At the LDA level, the (10-10) surface of HgTe [P3221] (6.9 Å film) shows an EA of 4.1 eV. In experiments on HgTe (F-43m), the electron affinity is 5.5 eV.